First-principles data

Q: What does r2SCAN with HSE06 band edges give for zirconium substituting for indium in ordered In₀.₂₅Al₀.₇₅P [P-43m] (ordered alloy) (remark: a further charge may be stable; this method missed its lab check)?
A: The upper limit of the stable charge-state range is 1 e and the lowest charge state that is stable is 0.00 e.

Q: What does HISS + transition-state theory with a kT/h prefactor give for a Si dangling bond (backed by one Ge, one O and one Si) near the interface of HfO2/SiO2 on Si0.5Ge0.5(001) strained to Si (0.4 Å into the Si0.5Ge0.5 from interface 4, the lower (001) face of Si0.5Ge0.5 against SiO2, total charge 0, reaction: Si• + H2O → Si-OH + H) (remark: one path at one site in one model; the released atom ends up bonded, not free; not checked against measurements)?
A: The log10 of the ZPE-corrected reverse rate constant in s⁻¹ at 125 °C is -8.2 and the log10 of the ZPE-corrected reverse rate constant in s⁻¹ at 400 °C is 0.7.

Task: estimate the TASK result for an O vacancy with added N near the interface of amorphous HfO2 on amorphous In3GaZn2O8 (0.0 Å into the amorphous HfO2 from interface 2) (remark: one site in one model; the glass itself may hold the carrier; includes a wider rearrangement of the stack; the same calculation in HSE06 missed its lab check).
Answer: thermodynamic charge-state transition energy (+4/+2) measured from the valence band top of amorphous In₃GaZn₂O₈ 0.30 eV

Task: estimate the rev-vdW-DF2 result for an ordered monolayer of the carboxylic acid C7HF5O2 (R-COOH → RCOO* + ½ H2, R = pentafluorophenyl) on (111) face of bare aluminum (coverage 3.63 molecules nm⁻², 2 per surface cell) (remark: not checked against measurements; a thicker slab binds a little more weakly).
Answer: reaction energy per molecule relative to the uncoated surface and gas-phase molecules (negative = favorable) -2.28 eV and area-normalized reaction energy with respect to the uncoated substrate and the vapor (negative values favorable) -8.3 eV/nm²

Q: What does r2SCAN give for a Si vacancy with added H near the interface of pseudomorphic Si0.75Ge0.25 on Si(001) (3.4 Å into the Si from interface 1) (remark: one site in one model; one charge is only metastable; the same calculation in HSE06 missed its lab check)?
A: The energy of the +1/0 transition level relative to the valence-band edge of Si₀.₇₅Ge₀.₂₅ is -0.17 eV and the energy of the -1/-2 transition level relative to the valence-band edge of Si₀.₇₅Ge₀.₂₅ is 0.72 eV.

Q: What does rev-vdW-DF2 give for the bond-breaking step CH₃CH₂OH* → CH₂CH₂OH* + hydrogen adatom on ruthenium (0001) with a preadsorbed CH₃ density of 5.9 nm⁻² (in-plane cell area 1.02 nm²) (remark: not checked against measurements)?
A: The ΔE_r (each adsorbed species calculated separately) is -0.20 eV.

Task: estimate the r2SCAN-D4//ωB97X-D3(BJ) result for the gas-phase ligand exchange Sc(Me-amd)Cp2 + BH3 → ScHCp2 + BH2N(C(CH3)(NCH3))(CH3) (Me-amd: N,N'-dimethylacetamidinate) (remark: not checked against measurements).
Answer: enthalpy change of the reaction at 298 K 54.6 kJ/mol

Q: What does HSE06 give for a defect pair of sulfur substituting for nitrogen and the nitrogen self-interstitial in wurtzite aluminum nitride (lowest-energy configuration for each charge state) (remark: the pair may not be bound; not checked against measurements)?
A: The (+1/0) donor level above the valence band is 1.43 eV, the linear pressure coefficient of ε(+1/0) − E_VBM is 5 meV/GPa and the shift per unit pressure of the (+1/0) trap depth measured from the conduction band edge, E_C − E_T is 39 meV/GPa.

Q: What does binary-encounter-Bethe (BEB) theory on G0W0 levels//ωB97X-D3(BJ) give for gaseous Mg(EtCp)2 (name: bis(ethylcyclopentadienyl)magnesium) (remark: not checked against measurements)?
A: The total electron ionization cross section at 8 eV is 0.0247 Å², the total electron ionization cross section at 10 eV is 1.44 Å², the total electron ionization cross section at 12 eV is 3.09 Å², the total electron ionization cross section at 15 eV is 7.38 Å², the total electron ionization cross section at 20 eV is 15.8 Å² and the total electron ionization cross section at 30 eV is 27.9 Å².

Q: What does r2SCAN on r2SCAN+rVV10 geometries give for an N atom (in C6H18N3V; bonded to 2 C and V; one of 3 alike) of the adsorbed product of the step O-H* + V(NMe2)4 → O-V(NMe2)3* + HNMe2 on (101) face of alpha-cristobalite SiO₂ carrying 4.9 hydroxyls per square nanometre as single silanols (coverage = 0.61/nm2) (remark: the product may have lower forms)?
A: The ground-state partial charge on N from Bader analysis is -1.22 e, the QTAIM charge of N in the presence of the core hole, including the hole's charge is -1.17 e, the gain in QTAIM electron population of the adsorbate due to the core hole (exaggerates the charge transfer) is 0.13 and the spread of initial-state N 1s binding-energy shifts over like sites (maximum minus minimum) is 0.06 eV.

Task: estimate the r2SCAN result for an O atom (bonded to 3 In; 3.82 Å from the defect) at an O vacancy with one H 4.2 Å away (charge -1; as H on metal; the missing O was bonded to 2 In and 2 Zn; the metals nearest to the vacant site are In at 1.6 Å, Zn at 2.0 Å, Zn at 2.5 Å, In at 3.1 Å and Zn at 3.3 Å) in non-crystalline In-Zn oxide of metal composition In:Zn = 1:2 (remark: not checked against measurements; a learned potential made the glass; it may ionize in a larger cell; metals trap two of the electrons, and in HSE06 such forms are almost never as stable as charge +1; without the cell's charged background, about 0.2 eV higher per unit of positive charge; with the core hole its sign may differ).
Answer: O 1s binding energy shift without final-state effects, relative to the O average in the defect-free film -0.33 eV and change in the atom's initial-state O 1s binding energy on introducing the defect 0.15 eV

Task: estimate the r2SCAN result for Rh in solid solution in zirconium mononitride [Fm-3m] (Δμ_i ≤ 0 and vacancy E_f ≥ 0 as the only bounds on the rich limits, no limits from other compounds) (remark: not checked against measurements).
Answer: equilibrium E_a for interstitial diffusion from the ground-state site, Zr-rich 5.92 eV and equilibrium E_a for interstitial diffusion from the ground-state site, N-rich 6.63 eV

Q: What does r2SCAN+rVV10 give for one N2 molecule in Hf₂Si₂O₅N₂ in the amorphous state (at one cell's bottleneck, in a ring of 2 Hf, 4 Si, 2 N and 4 O atoms, centred 1.79 Å from the nearest atom of the undisturbed glass, closest contact N to O 2.28 Å, at the transition state) (remark: a learned potential made the glass; for the intact gas, which may also react with the glass)?
A: The net Bader charge on the molecule is -0.16 e, the bond distance within the molecule is 1.131 Å, the maximum host-atom displacement is 0.64 Å and the strain energy of the glass network is 0.95 eV.

Task: estimate the r2SCAN ΔSCF on r2SCAN+rVV10 geometries result for an F atom (bonded to Si of the surface; one of 2 alike) of reacted F2 (split into 2 × F (on Si)) on Si0.5Ge0.5(100), with OH on each dimer's Si and H on its Ge, on alternate sides of the row (coverage 0.82 per nm²) (remark: not checked against measurements; one random arrangement of the alloy; other products may be lower).
Answer: F 1s core-level shift with respect to F bound to another F in gaseous F₂ -6.09 eV, initial-state component of the F 1s binding-energy shift with respect to F bonded to one other F in the free F₂ molecule -3.46 eV and final-state contribution to the F 1s core-level shift relative to F bonded to F in gas-phase F₂ -2.63 eV

Task: estimate the r2SCAN result for an ordered alloy formed by replacing 1 out of every 16 Cu atoms with Sb in copper [Fm-3m] (Cu₁₅Sb, neutral, Im-3m symmetry).
Answer: mean lattice parameter ⟨a⟩ (host-cell basis) 3.647 Å

Task: estimate the r2SCAN+rVV10 with HSE06 band edges result for zinc substituting for aluminum in ordered Ga₀.₅Al₀.₅Sb [P-4m2] (alloy with ordered site occupancies, growth conditions best suited to forming the defect, μ_Zn − μ_Zn(elemental) = 0 eV, μ_Al − μ_Al(elemental) = -0.37 eV) (remark: not checked against measurements).
Answer: formation energy in the -1 charge state with the Fermi level at the valence band maximum 0.54 eV and formation energy (E_F = E_g/2) -0.01 eV

Task: estimate the r2SCAN+rVV10//rev-vdW-DF2 result for the reaction CHCHCHCHCCHCH* + O* → CHCHCCHCHCHC* + OH* on Rh(100) (remark: the same calculation in rev-vdW-DF2 missed its lab check).
Answer: barrier height from the separately adsorbed reactants 0.94 eV

Task: estimate the ωB97M-V/C-PCM//B3LYP-D4 result for the aqueous cleavage of the Si-C bond of SiF3-CH=CH2 (a cluster model of a low-k film, as made or after a plasma) by water (pure water, 3 explicit water molecules added, via the associative pathway) (remark: this method missed its lab check).
Answer: ΔG‡ at 25 °C (maximum rise in G from the reactants or any prior minimum) 124.5 kJ/mol and log10 of the Eyring rate constant per bond (s⁻¹) in pure water at 25 °C -9.0

Q: What does B2GP-PLYP-D3(BJ)//ωB97X-D3(BJ) give for the gas-phase dissociative electron attachment e⁻ + Pt(CO)2(NCMe) → Pt(CO)2⁻ + MeCN (NCMe: acetonitrile) (remark: not checked against measurements)?
A: The thermodynamic threshold (T = 0 K) is -0.43 eV.

Q: What does r2SCAN+rVV10//rev-vdW-DF2 give for the reaction HfCpCl* → HfCl* + (Cp)* on Hf/N-terminated HfN(100) (remark: the same calculation in rev-vdW-DF2 missed its lab check; only an estimate, as no saddle converged)?
A: The activation barrier relative to the adsorbed reactant is 1.92 eV.

Task: estimate the r2SCAN+rVV10 result for GaMe3 adsorbed on Ge(100)-(2×1), with one SH and one H on each dimer, and every SH on the same side of the row (non-dissociative adsorption, θ = 0.78 nm⁻²) (remark: at best metastable, as a reacted form is lower in r2SCAN+rVV10).
Answer: net charge of the adsorbed species by Bader partitioning -0.09 e and ΔE_vac on adsorption 0.27 eV

Q: What does PW6B95-D3(BJ)//ωB97X-D3(BJ) give for the product adduct of the vapor-phase abstraction step SiH₃N(CH₃)₂ + F → SiH₂N(CH₃)₂ + HF (total electron spin 1/2) (remark: not checked against measurements)?
A: The relative enthalpy ΔH at 298 K (isolated reactants taken as zero) is -220.4 kJ/mol.

Task: estimate the PBE0-D3(BJ)//ωB97X-D3(BJ) result for the MoF₅·HN(CH₃)₂ adduct preceding gas-phase protolysis to Mo(N(CH₃)₂)F₄ and HF (total electron spin 1/2) (remark: not checked against measurements).
Answer: relative enthalpy ΔH at 298 K (isolated reactants taken as zero) -148.8 kJ/mol

Task: estimate the r2SCAN result for an O vacancy with one H inside, in amorphous InSiO (cation ratio In:Si = 5:1) (mean over sites, Fermi level at the conduction band minimum, against ½O₂ and ½H₂) (remark: a learned potential made the glass; not checked against measurements; some of its traps are shallow in r2SCAN, and may ionise in a larger cell; at some sites another trap is over 1 eV lower).
Answer: formation energy in charge state -1 5.29 eV